Calculated properties

r2SCAN meta-GGA run on a-In–Ga–Zn–O with cation ratio In:Ga:Zn = 5:1:6, Zn atom (with a share of the trapped electrons; neighbours O at 1.93, 2.08 and 2.13 Å; nearest metal Zn at 2.46 Å; 1.64 Å from the defect) at an O vacancy with one H 2.7 Å away (charge -1; as H on metal; the missing O was bonded to 1 In and 3 Zn; the metals nearest to the vacant site are Zn at 1.6 Å, Zn at 1.8 Å, In at 2.0 Å, Zn at 2.2 Å and Zn at 3.1 Å) (remark: a learned potential made the glass; it may ionize in a larger cell; metals trap two of the electrons, and in HSE06 such forms are almost never as stable as charge +1) finished: gain ΔN_s in sphere-integrated s-state occupation, referenced to the same atom in the defect-free system = 0.10